DFT results

BaZnMo2O8 (P-3m1), (01-12) surface, ending in 2 O over O, from the bulk band edges by r2SCAN meta-GGA → E_vac − E_VBM 7.92 eV
monoclinic Ag2Al2TeSe3(001) (#5), Ag-terminated, with Te beneath, from the bulk band edges by HSE06 hybrid DFT → E_vac − E_VBM 5.91 eV
triclinic MgV4O10·4H2O(100) (#2), O-terminated, with H beneath, from the bulk band edges by HSE06 hybrid DFT → E_vac − E_VBM 7.58 eV
monoclinic Sr3Ta2O8(110) (#15), SrO2-terminated, with O beneath, from the bulk band edges by r2SCAN meta-GGA → E_vac − E_VBM 4.88 eV
GdPtSb (F-43m), (110) surface, ending in GdPtSb over GdPtSb, from the bulk band edges by HSE06 hybrid DFT → E_vac − E_VBM 3.72 eV
tetragonal Li2U3O7(PO4)2(001) (#141), UO2-terminated, with 2 O beneath, from the bulk band edges by r2SCAN meta-GGA → E_vac − E_VBM 6.97 eV
Rb3BP2 (C2/c), (11-1) surface, ending in Rb over P, from the bulk band edges by HSE06 hybrid DFT → E_vac − E_VBM 3.20 eV
monoclinic Sr2Ni(PO4)2(100) (#14), O-terminated, with Sr beneath, from the bulk band edges by r2SCAN+U → E_vac − E_VBM 5.66 eV
orthorhombic NaAlI4(011) (#62), I-terminated, with I and I beneath, from the bulk band edges by HSE06 hybrid DFT → E_vac − E_VBM 6.93 eV
hexagonal HgO(11-20), O-terminated, with 2 Hg beneath, from the bulk band edges by HSE06 hybrid DFT → E_vac − E_VBM 7.50 eV
cubic KTl2MoF6(110) (#225), terminated by 2 F, with KTl2MoF2 beneath, from the bulk band edges by r2SCAN+U → E_vac − E_VBM 5.00 eV
rhombohedral Ba3SrBiO6(01-12) (#148), terminated by half a plane of Ba2Sr2, with O beneath, from the bulk band edges by r2SCAN meta-GGA → E_vac − E_VBM 1.89 eV
tetragonal CaCuF4(100) (#140), terminated by 2 F, with CaCu beneath, from the bulk band edges by HSE06 hybrid DFT → E_vac − E_VBM 9.87 eV
monoclinic C8H10K4O13(001) (#5), H-terminated, with KO2 beneath, from the bulk band edges by r2SCAN+rVV10 → E_vac − E_VBM 5.98 eV
triclinic Ag2Cu(NO3)4(100) (#2), terminated by half a plane of O, with NO (out of NO3) and O beneath, from the bulk band edges by r2SCAN meta-GGA → E_vac − E_VBM 7.24 eV
MgZnZrO4 (Imma), (001) surface, ending in Zr2O4 over Zn, from the bulk band edges by r2SCAN meta-GGA → E_vac − E_VBM 6.11 eV